| compound | symmetry | method | result |
|---|---|---|---|
| monoclinic RuCe₂LiO₆ | C2/m | GGA-PBEsol | ρ_calc 7.112 g/cm3; mean nearest-neighbour distance 2.026 Å; a-axis length 9.509 Å; unit-cell parameter b 5.294 Å; c 5.487 Å; cell angle beta (conventional cell) 125.1 ° |
| cubic carbon diselenide (CSe₂) | Pa3̄ | r2SCAN+rVV10 | calculated lowest direct bandgap 2.698 eV |
| trigonal Zr₄HfSe₅Te₅ | P3m1 | rev-vdW-DF2 | N(E) within ~0.4 eV of E_F 0.289 states/eV per atom |
| InNbS3 | P21/m | r2SCAN+D3(BJ) | a-axis length 7.715 Å; unit-cell parameter b 3.352 Å; c 8.108 Å; ρ_calc 5.158 g/cm3; mean nearest-neighbour distance 2.621 Å; cell angle beta (conventional cell) 111.1 ° |